DFT results

We ran DFT-r2SCAN on hexagonal YGaO3 (space group P63cm, hexagonal) (at 300 K) and found that its median MFP of heat-carrying phonons is 100 nm, its median velocity of the phonons responsible for heat conduction is 3.9 km s⁻¹ and its median τ_ph (heat carriers) is 19 ps.

When In2AsP (space group P-4m2) (at 600 K) is calculated with r²SCAN+rVV10, the median MFP of heat-carrying phonons is 380 nm, the median velocity of the phonons responsible for heat conduction is 2.4 km s⁻¹ and the median τ_ph (heat carriers) is 160 ps.

When perovskite CaHfS3 (at 600 K) is calculated with DFT-r2SCAN, the median MFP of heat-carrying phonons is 15 nm, the median velocity of the phonons responsible for heat conduction is 2.4 km s⁻¹ and the median τ_ph (heat carriers) is 4.9 ps.

We ran DFT-r2SCAN on BaRhAsO6 (space group P312, trigonal) (at 600 K) and found that its median MFP of heat-carrying phonons is 9.7 nm, its median velocity of the phonons responsible for heat conduction is 2.6 km s⁻¹ and its median τ_ph (heat carriers) is 4.3 ps.